Simulation summary

CrSn (space group R3, rhombohedral), (11-23) slab | r2SCAN | surface formation energy: 0.72 J/m²
La2CuNiO5 (space group C2/c), (001) surface | r2SCAN+U (remark: may be polar) | surface formation energy: 1.07 J/m²
TiMn3Co8Si4 (space group Pm-3m, cubic), (210) slab | r2SCAN | surface formation energy: 2.69 J/m²
RaBaCaIrO6 (space group F-43m, cubic), (110) slab | r2SCAN | surface formation energy: 1.13 J/m²